First-principles data

ordered SnS$_{0.25}$Se$_{1.75}$, neutral $\mathrm{S_{Se}}$ defect (site 4 of 7) in a sheet, supercell of 36 atoms by GGA-PBE (remark: doubtful) -> electron affinity 5.32 eV
Sc5AlN6 (C2/m), (100) surface, 13.4 Å film by GGA-PBE -> electron affinity 3.20 eV
GaIn$_{2}$PAs$_{2}$ (Cm), (010) face, 8.3 Å slab by RPBE -> electron affinity 3.72 eV
TiSnS4 (Imma), (110) surface, 7.6 Å film by HSE06 hybrid DFT -> electron affinity 5.33 eV
InAl2Sb3 (P3m1), (11-20) surface, 9.0 Å film by PBE0@PBE -> electron affinity 3.43 eV
TlCsClI (P4mm), (110) face, 10.6 Å slab by GGA-PBE -> electron affinity 2.11 eV
baddeleyite-type titanium(IV) oxide (P2$_{1}$/c), (001) face, 7.4 Å slab by GGA-PBEsol -> electron affinity 4.82 eV; vs expt.: TiO2 (phase not stated): electron affinity = 4.2 eV (approximate, solar cell photoanode)
cuprite (red copper oxide), (111) face, 7.3 Å slab by r2SCAN meta-GGA -> electron affinity 4.09 eV; vs expt.: Cu2O (Pn-3m): electron affinity = 3.1 eV (approximate value)
SnSSe, two-dimensional crystal by GGA-PBE -> electron affinity 5.35 eV
Ga2Se3, (010) film, about 12 Å thick by HSE06@PBE -> electron affinity 3.78 eV
MgCaC$_{4}$ (Cm), (010) face, 3.7 Å slab by GGA-PBE -> electron affinity 3.49 eV
La$_{2}$OS$_{2}$ (Pnma), (010) face, 4.1 Å slab by GGA-PBE -> electron affinity 2.50 eV
SnGeS2 (Pmc21), sheet, 2 layers by rev-vdW-DF2 (remark: doubtful) -> electron affinity 3.35 eV
BiScSb$_{2}$Se$_{3}$Te$_{3}$ (Pm), two-dimensional crystal, thickness of 2 layers by PBE+D3(BJ) (remark: doubtful) -> electron affinity 5.24 eV
cubic cadmium difluoride, (110) face, 3.9 Å slab by GGA-PBE -> electron affinity 4.70 eV; vs expt.: CdF2 (fluorite, Fm-3m): electron affinity = 4 eV (single crystal, photoemission yield)
BeCl2 (P-3m1), sheet, 3 layers by HSE06 hybrid DFT -> electron affinity 1.19 eV